First-principles data

Formula  Symmetry  Functional  Remark  net spin moment [μB per atom]
Cd17Te2  P321  r²SCAN+rVV10  -  0.00
CsC7Bi3  Pc  r²SCAN+rVV10  -  0.00
Li3MgTaO5  P-1  r²SCAN  -  0.00
Cs2BaSiO4  Cmce  r²SCAN  -  0.00
CsAg2I3  P-4m2  r²SCAN+rVV10  -  0.00
ScNb2Os4Al  P4/mmm  r²SCAN  -  0.00
Hf3Au2N2  R-3m  r²SCAN  -  0.00
Zr3B4C  R-3m  r²SCAN  -  0.00
Cu3NbO4  I-42m  r²SCAN  -  0.00
InAl2As3  Cc  r²SCAN+rVV10  -  0.00
BiTeS  C2/m  r²SCAN+rVV10  -  0.00
LaY3O6  R3  r²SCAN  -  0.00
Co2ZnB2  Pmmn  r²SCAN  -  0.00
H2Si2C2O  P-3m1  r²SCAN+rVV10  -  0.00
CsCu7  C2/m  r²SCAN+rVV10  -  0.00
Ta3ZnN  Cmcm  r²SCAN  -  0.00
LiSr8Cu3(AsO4)7(SO4)  P1  r²SCAN+U  the magnetic order is undecided  0.02
MoAlSi  P3212  r²SCAN  -  0.00
Hf3Te2  I4/mmm  r²SCAN  -  0.00
Al2VO4  Imma  r²SCAN+U  -  0.00
Hf4V2O  Fd-3m  r²SCAN  -  0.00
NiP2  Pnnm  r²SCAN  -  0.00
ordered In1.5Ga0.5S3  I41/amd  r²SCAN  -  0.00
Cu2S3  P3m1  r²SCAN  -  0.00
Ti2VC3  P63/mmc  r²SCAN  -  0.10
elpasolite Cs2NaScF6  Fm-3m  r²SCAN  -  0.00
CsCuMgTe2  Cmme  r²SCAN  -  0.00
MgHf4Nb6Sn4C8  P2/m  r²SCAN  -  0.00
CuSi2P3  Cmc21  r²SCAN  -  0.00
Ca3PbCdS5  Cm  r²SCAN  -  0.00
Ba3CaTi4O12  Im-3m  r²SCAN  -  0.00
Sc3Ir  Pnma  r²SCAN  -  0.00